First-principles data

HSE06 gives CuAgB2Se4 (I-4) a ΔEf of -0.18 eV atom⁻¹.
PBEsol predicts that InGaAl4Sb2As4 (No. 8) has an average volume per atom of 25.8 Å3/atom.
r²SCAN gives a phosphorus-on-sulfur substitution (site 3 of 4) in HgZn3S4 (No. 6) (1 in every 16 substituted) an energy of substitution of 2.57 eV.
HSE06 predicts that a film, in (11-20) orientation, of SrAl2H2 (thickness ~14 Å, Cl replacing the outermost H atoms) has a calculated band gap of 0.00 eV.
HSE12s predicts that La3Cu (Imm2) has a N(E) within ~0.4 eV of EF of 0.909 states/eV per atom.
PBEsol gives a neutral platinum-on-arsenic antisite in LaPtAs (No. 194) (36-atom host supercell) a N(E) within ~0.4 eV of EF of 0.330 states/eV per atom.
HSE06 predicts that a (100)-oriented surface of orthorhombic YFeO3 (slab thickness = 5.5 Å) (remark: doubtful: it includes the strain energy of another functional's geometry) has a γ_surf of 0.91 J/m2.
PET-MAD-S 1.6 (machine-learned potential) gives a (100)-oriented surface of Hg2ZnTe3 (No. 119) (slab thickness = 6.7 Å) a γ_surf of 0.26 J/m2.
r2SCAN+D3(BJ) gives a sheet of ZrBrCl (R3m) (3 layers) a calculated minimum direct band gap of 1.023 eV.
HSE12s gives the (010) surface of RuAgO4 (P-1) (4.8 Å film) (remark: doubtful) a calculated band gap of 0.30 eV.
r2SCAN+SOC gives the neutral nitrogen vacancy in HfZrSnN (No. 187) (32-atom host supercell) a N(E) within ~0.4 eV of EF of 0.433 states/eV per atom.
LDA predicts that 4Hb-TaS2 (P63/mmc) has a calculated band gap of 0.00 eV.
r²SCAN gives a (11-20)-oriented surface of Ti4CrAlC2 (No. 187) (slab thickness = 4.5 Å) (remark: doubtful: the cells may be in different spin or electronic states, so their differences needn't come from the stated change) a γ_surf of 2.57 J/m2.
r²SCAN gives La2Ru4AlIn3B2 (No. 107) a density of 8.140 g/cm3, an average nearest-neighbor distance ⟨dNN⟩ of 2.446 angstrom, a lattice parameter a of 6.061 angstrom, a unit-cell edge length c of 11.94 angstrom, an average distance between Al and its 6 nearest neighbours of 2.664 angstrom and an average distance between In and its 6 nearest neighbours of 2.799 angstrom.
r2SCAN+SOC predicts that a (100)-oriented surface of BaPdSiGe2 (No. 107) (slab thickness = 6.8 Å) (remark: doubtful) has a N(E) within ~0.2 eV of EF of 0.453 states/eV per atom.
GW (G0W0@r2SCAN) predicts that a freestanding sheet of orthorhombic SiAs2 (2L) has a calculated band gap of 2.12 eV.